Calculated properties

| crystal | case | method | remark | result |
|---|---|---|---|---|
| gas-phase reaction TaF4(NiPr2) → TaF4(NHiPr) + propene | - | ωB97M(2)//PBE0-D3(BJ) | not checked against measurements | activation enthalpy at 298 K (one step) 245.7 kJ/mol |
| gas-phase reaction SiF3CH3 → CH3F + SiF2 | - | CCSD(T)//PBE0-D3(BJ) | the same calculation in ωB97M-V missed its lab check on main-group barriers | activation enthalpy at 298 K (one step) 520.1 kJ/mol |
| gas-phase reaction Si(NMe2)3(O2CH) → SiH(NMe2)3 + CO2 | - | CCSD(T)//PBE0-D3(BJ) | not checked against measurements | activation enthalpy at 298 K (one step) 230.5 kJ/mol |
| the gas-phase reaction SiCl3(CH2CH2CH3) + Si(OH)2(OSiH3)2 → Si(OH)(OSiH3)2(OSiCl2(CH2CH2CH3)) + HCl | second reactant: a molecular model of a geminal silanol; surface modeled: silica | r2SCAN-D4//ωB97X-D3(BJ) | not checked against measurements; part of the path wasn't followed, so the barrier may be higher | activation enthalpy at 298 K (from separated reactants, singlet path) 47.6 kJ/mol |